Computed values

Crystal, Symmetry, Case, Theory, Remark, Result
gaseous YI2, -, name: yttrium diiodide, ωB97X-D3(BJ), -, zero-point energy 0.030 eV
amorphous Ga-Zn-O with Ga:Zn = 5:1, -, "Zn atom (bonded to 5 O; 3.85 Å from the defect) at an O vacancy (charge +2; the missing O was bonded to 3 Ga; nearest metals Ga at 2.3 Å, Ga at 2.3 Å, Ga at 2.6 Å, Ga at 2.8 Å and Ga at 3.5 Å)", LAK on r2SCAN geometries, such values missed their lab check; a learned potential made the glass, nuclear quadrupole coupling constant C_Q of ⁶⁷Zn -14.5 MHz
β-phase Si₃N₄ (0001) surface with areal densities of 6.0 NH₂/nm² and 6.0 NH/nm², -, "band of the symmetric C-H stretch of CH3 bonded to Si (2 modes per cell) at the reacting site after the step N-H* + SiMe3(NMe2) → N-SiMe2(NMe2)* + CH4, supercell cross-section 1.5 nm²", PBEsol, not checked against measurements; the product may have lower forms, IR intensity per cell with the field normal to the surface 5.0 km/mol
BN, F-43m, "interstitial Fe, charge +2, no free-carrier scattering", HSE06 (partly with r2SCAN force constants) + T-matrix and Boltzmann transport, "the same calculation in r2SCAN missed its lab check on dopants that give free carriers; the defect's scattering is probably a little low; from a small supercell, whose images affect the defect strongly; rough, as a distortion around the defect is nearly unstable", "threshold defect concentration (10% decrease in lattice thermal conductivity κ_lat, 300 K) 1.5e+18 cm⁻³; threshold defect concentration (50% decrease in lattice thermal conductivity κ_lat, 300 K) 2.2e+19 cm⁻³"
isolated Cd⁰–Ba⁰ atom pair, -, lowest-energy electronic state found, scalar-relativistic r2SCAN, -, excitation energy from the lowest to the next electron configuration found at 0.9 Å 0.20 eV; excitation energy from the lowest to the next electron configuration found at 1 Å 0.78 eV; excitation energy from the lowest to the next electron configuration found at 1.1 Å 0.98 eV; excitation energy from the lowest to the next electron configuration found at 1.4 Å 1 eV; excitation energy from the lowest to the next electron configuration found at 1.5 Å 0.97 eV; excitation energy from the lowest to the next electron configuration found at 1.6 Å 0.93 eV
gaseous PH, -, name: phosphorus monohydride, ωB97X-D3(BJ), -, Hirshfeld charge of the phosphorus atom 0.01 e; Hirshfeld charge of the hydrogen atom -0.01 e; Hirshfeld N_α − N_β for the P atom 1.93; Hirshfeld N_α − N_β for the H atom 0.07
freestanding (101)-oriented tetragonal HfO₂ (P42/nmc) thin film with a thickness of 5 cation layers, -, "orientation given for a 3.6 × 3.6 × 5.2 Å bulk cell, each surface carrying 3 adsorbed H₂O per 45 Å²", one-shot HSE06 on r2SCAN+rVV10 orbitals and geometries, not checked against measurements; it may have no barrier to the lower form; sensitive to the arrangement of H; only metastable; the k-mesh can miss a band edge, bulk-referenced electron affinity (average of the two surfaces) 0.79 eV
O vacancy in a stack of monoclinic HfO₂(010) sandwiched between W(110) electrodes, -, "4.4 angstrom from the electrode's outer atomic plane at interface no. 2, inside monoclinic HfO₂, bonding partners 3 Hf, 9.4×10¹³ per square centimetre", HSE06, one site in one model; only metastable here; not checked against measurements, "defect formation energy, E_F set by the metal electrode, μ from the total energy of the O₂ molecule 6.15 eV; ΔE_scav for O from this site to an interstitial position in the bulk-like part of the electrode (< 0 favourable) 6.80 eV; relocation energy of oxygen from this site to the nearest interface (negative if favorable) 2.06 eV"
"In-Ga-Zn oxide (amorphous, 2:1:1 metal atomic ratio)", -, "In atom (neighbours O at 2.08, 2.17, 2.23 and 2.24 Å; H at 1.87 Å; nearest metal Zn at 3.32 Å; 1.87 Å from the defect) at an O vacancy holding one H (charge +1; as H on metal; the missing O was bonded to 2 In and 1 Ga; nearest metals In at 2.1 Å, In at 2.4 Å, Zn at 2.6 Å, Ga at 2.7 Å and Zn at 3.1 Å)", r²SCAN, "such values missed their lab check, which had only other elements; a learned potential made the glass", C_Q (e²qQ/h) of ¹¹⁵In 363 MHz; EFG asymmetry parameter η 0.76
one F atom filling a single Si vacancy in the uppermost plane of the Co/Si-terminated CoSi (100) facet, -, off-site relaxation of F, rev-vdW-DF2, this method missed its lab check on pure metals; the clean slab may be magnetic, "energy to replace one silicon atom with fluorine, referred to gaseous HF less half a molecule of H₂ and to solid silicon 1.53 eV"
a-InGaZnO₄ at a low density of 5.24 g/cm³, -, "O atom (neighbours Zn at 1.89 Å (which has 3 O), In at 2.11 Å (5 O), In at 2.17 Å (5 O); 2.7 Å from the defect) at an O vacancy (charge 0; the missing O was bonded to 2 Ga and 1 Zn; nearest metals Ga at 1.4 Å, Ga at 1.6 Å, Zn at 2.2 Å, Ga at 3.3 Å and In at 3.3 Å)", r²SCAN, such values missed their lab check; a learned potential made the glass, ¹⁷O NMR quadrupolar coupling parameter C_Q 5.27 MHz; EFG asymmetry parameter η 0.23
wurtzite GaN with La on 33.3% of the cation sites, -, "(0001) film at +3% biaxial strain, one quasi-random Ga32La16N48 cell, single domain", LDA, not checked against measurements, "33 component of the piezoelectric stress tensor e 1.31 C/m²; 31 component of the piezoelectric stress tensor e -0.81 C/m²; 15 component of the piezoelectric stress tensor e -0.52 C/m²; piezoelectric stress constant e31,f of a clamped thin film -1.43 C/m²"
gaseous Ge(GeH3)Cl3, -, name: trichloro(germyl)germane, ωB97M-V//ωB97X-D3(BJ), -, proportion of Cl 3p character in the extra electron's orbital in the optimised anion structure 38 %; proportion of Ge 4p character in the extra electron's orbital in the optimised anion structure 30 %; proportion of Ge 4s character in the extra electron's orbital in the optimised anion structure 24 %; RMS orbital radius of the additional electron in the relaxed negative ion 2.3 angstrom
ordered Hf₀.₅Zr₀.₅O₂, Cmmm, "antimony atom occupying a hafnium lattice site, chemical potentials referenced to the elemental phases", r2SCAN with HSE06 band edges, not checked against measurements, energy of defect formation with the Fermi level at the gap centre 6.77 eV; preferred defect charge q with the electron chemical potential at mid-gap 1 e
otherwise H-covered Si(110), -, "band of the bend of SiH bonded to three Si (2 modes per cell) at the reacting site before the step SiH2Cl* → SiH* + HCl(g) (at two bonded surface atoms (Ge-SiH2Cl and Ge-H)), 1.3 nm² cell", PBEsol, "not checked against measurements; rough, from few k-points", sum of the two in-plane components of the infrared intensity per cell 650 km/mol
"Ru adatom on Pt(2 ML)/Ru(0001), pseudomorphic", -, -, PBEsol, "the same calculation in r2SCAN+rVV10 missed its lab check on metal adatoms; the adatom is metastable, as it's lower once it enters or rearranges the surface; the added element's arrangement is assumed", "E_ad, free-atom reference (negative for exothermic adsorption) -5.022 eV"
"In-Ga-Zn oxide (amorphous, 1:3:6 metal atomic ratio)", -, "Zn atom (bonded to 4 O at 1.90 to 2.16 Å), pristine, quenched model 3", HSE06 on r2SCAN geometries, such values missed their lab check; a learned potential made the glass, nuclear quadrupole coupling constant C_Q of ⁶⁷Zn 32.3 MHz
the gas-phase reaction Ru(triaz)3 → Ru(triaz)2 + triaz, -, "triaz: 1,3-diisopropyltriazenido", PBE0-D3(BJ), -, d(Ru-N) to the leaving ligand in the reactant 2.051 angstrom; overall Wiberg-Mayer bond order between the leaving ligand and the rest of the complex 1.06; QTAIM charge of the leaving ligand in the reactant -0.47 e; vertical electronic dissociation energy (unrelaxed fragments) 465 kJ/mol
ZnF₂(110), -, "reaction Zn* + 2 F* + Si(CH3)3(OCH3)(g) → Zn vacancy + ZnF(OCH3)(g) + SiF(CH3)3(g) at a top Zn atom (originally bonded to 5 F), 1.65 nm^2 surface supercell", HSE06-D3(BJ)//r2SCAN+rVV10, r2SCAN+rVV10 missed its lab check on which materials etch, energy of the overall reaction per atom removed 3.45 eV
pseudomorphic Ag film on Rh(100), -, θ = 3 ML, r2SCAN+rVV10, -, "work function (WF) 4.44 eV; min. distance, first deposited layer to substrate rhodium atoms 2.86 angstrom; q_Bader per atom (first layer) 0.03 e; abs(μ_spin) per atom (Hirshfeld, top layer) 0.00 Bohr magnetons; d-band center (ε_d) of the topmost layer relative to E_F -4.55 eV"
polar orthorhombic ZrO₂ (space group 29) with cation-site Mg at 9.38% and compensating O vacancies on 4.69% of the O sublattice, -, "cell and ions relaxed to zero stress, single Zr₂₉Mg₃O₆₁ SQS cell, single-domain state, 1 along the long axis, 3 along P measured from the fluorite phase", PBEsol, not checked against measurements; a more distorted form of the stress-free polar phase is lower, elastic modulus C11 296 GPa; elastic modulus C22 353 GPa; elastic modulus C33 341 GPa; elastic modulus C23 118 GPa; elastic modulus C13 89 GPa; elastic modulus C12 121 GPa
gallium mononitride, -, "titanium atom occupying a gallium lattice site, charge 0, spin 1/2, about Cs symmetry, nucleus: N with 3 Ga at 1.93 to 1.96 Å and 1 Ti at 1.99 Å, 1.99 Å from the atom with the most spin", r2SCAN on HSE06 geometries, -, ¹⁴N nuclear quadrupole coupling constant -1.73 MHz; Voronoi atomic spin population ρ 0.003 electrons
"In-Ga-Zn oxide (amorphous, 4:2:3 metal atomic ratio)", -, "O atom (bonded to 2 In and 1 Ga; 2.85 Å from the defect) at an O vacancy holding one H (charge +1; as H on metal; the missing O was bonded to 2 In and 1 Ga; nearest metals Ga at 1.6 Å, In at 2.1 Å, In at 2.9 Å, In at 3.1 Å and Ga at 3.2 Å)", r²SCAN, "not checked against measurements; a learned potential made the glass; without the cell's charged background, about 0.2 eV higher per unit of positive charge; with the core hole its sign may differ", initial-state O 1s core-level shift (CLS) from the mean O binding energy in the defect-free film -0.48 eV; initial-state O 1s core-level binding energy shift relative to the same atom in the defect-free structure 0.03 eV
amorphous In-Zn-O with In:Zn = 1:3, -, "O atom (bonded to 2 In and 2 Zn; 2.71 Å from the defect) at an O vacancy holding two H (charge 0; as two H on metals; the missing O was bonded to 2 In and 2 Zn; nearest metals Zn at 1.9 Å, Zn at 2.3 Å, In at 2.4 Å, In at 2.6 Å and Zn at 2.7 Å)", LAK on r2SCAN geometries, such values missed their lab check; a learned potential made the glass; includes a lasting rearrangement of the glass, ¹⁷O NMR quadrupolar coupling parameter C_Q -3.33 MHz